Computed values

a parallel bilayer of Sb2Te3 in AbCaB AbCaB stacking, sites lettered from the bottom, anions in capitals by optB86b-vdW (remark: not checked against measurements; sensitive to the choice of valence shells) -> energy relative to AbCaB CaBcA stacking 47.77 meV per unit cell, distance from the top atomic plane of the lower layer to the bottom atomic plane of the upper layer 3.057 angstrom